First-principles data

compound; system; theory; remark; result
Al/Sc-terminated Al3Sc(111) with one outermost Al atom replaced by Ir; -; RPBE on rescaled rev-vdW-DF2 geometries; the same calculation in rev-vdW-DF2 missed its lab check on pure metals; "Ir_Al defect formation energy with chemical potentials from solid Ir and solid Al -0.55 eV; segregation energy relative to the equivalent site 4.9 Å below the surface (negative if this site is favored) 0.42 eV"
N_Ir defect 0.8 Å beneath the Si-terminated (011) surface of IrSi; axes b < a < c, N relaxes off the site; r²SCAN+rVV10 on rescaled rev-vdW-DF2 geometries; "the same calculation in rev-vdW-DF2 missed its lab check on pure metals; run without spin, though it may be magnetic"; substitution energy of N for Ir (N referenced to gas-phase NH3 minus 3/2 H2, Ir to solid Ir) 2.70 eV
Br in place of one Si atom 4.6 Å below the Si-terminated NiSi2(111) surface; -; r²SCAN+rVV10 on rescaled rev-vdW-DF2 geometries; the same calculation in rev-vdW-DF2 missed its lab check on pure metals; Br_Si defect formation energy with chemical potentials fixed by gas-phase HBr minus ½ H2 for Br and the elemental solid for Si 3.93 eV
P_Ni defect 4.3 Å beneath the Al-terminated (100) surface of NiAl; -; r²SCAN+rVV10 on rescaled rev-vdW-DF2 geometries; "the same calculation in rev-vdW-DF2 missed its lab check on pure metals; the clean slab may be magnetic"; E_f(P_Ni) vs. PH3(g) − 3/2 H2(g) and FM solid Ni 2.34 eV
W-site Ti in amorphous WSi2; mean over sites; PBEsol on r²SCAN geometries; "not checked against measurements; a learned potential made the glass"; substitutional formation energy referenced to bulk Ti and bulk W -1.01 eV
Si in place of one Ti atom 2.8 Å below the Si/Ti-terminated C54-TiSi2(131) surface; axes a < b < c, Si relaxes off the site; r²SCAN+rVV10 on rescaled rev-vdW-DF2 geometries; "the same calculation in rev-vdW-DF2 missed its lab check on pure metals; metastable, as a structure with a displaced host atom lies lower"; "Si_Ti defect formation energy with chemical potentials from solid Si and solid Ti 4.01 eV; segregation energy relative to the equivalent site 4.6 Å below the surface (negative if this site is favored) -0.19 eV"
In in place of one Si atom in the top plane of the Ru/Si-terminated CsCl-type RuSi(110) surface; -; r²SCAN+rVV10 on rescaled rev-vdW-DF2 geometries; the same calculation in rev-vdW-DF2 missed its lab check on pure metals; "substitution energy of In for Si (In referenced to gas-phase InH3 minus 3/2 H2, Si to solid Si) -2.12 eV; segregation energy relative to the equivalent site 4.2 Å below the surface (negative if this site is favored) -2.24 eV"
I substituting for one W atom at a depth of 4.4 Å in W(110); -; r²SCAN+rVV10 on rescaled rev-vdW-DF2 geometries; the same calculation in rev-vdW-DF2 missed its lab check on pure metals; I_W defect formation energy with chemical potentials fixed by gas-phase HI minus ½ H2 for I and the elemental solid for W 5.20 eV